First-principles data

HSEsol predicts that Li2TlPO4 (space group I-42m) has an average electron effective mass of 0.70 m0.